First-principles data

KCaBN2 [I4mm] by r²SCAN -> calculated band gap 2.52 eV
hafnium oxide phosphate (Hf2O(PO4)2) [Cmce] by r²SCAN -> magnetic moment 0.00 μB/atom
Al1 C5 Ta4 [I4/m] by GGA-PBE -> volume 10.9 Å³/atom
Cu2 Rb1 Si1 [P-6m2] by GGA-PBE -> magnetic moment 0.00 μB/atom
arsenic monosulfide (AsS) [Ccc2] by r2SCAN+rVV10 -> magnetic moment 0.00 μB/atom
B1 Na1 O8 Si3 [P-1] by r2SCAN+rVV10 (remark: without LO-TO splitting) -> highest zone-center phonon 1178 cm-1
I1 In1 S4 Sb2 [C2/m] by r2SCAN+rVV10, averaged at 300 K -> mean hole mass 1.73 mₑ
Cl3 La3 Si1 [Pm-3m] by GGA-PBEsol -> resistivity at 300 K of a square wire 8 nm wide 71.9 μΩ cm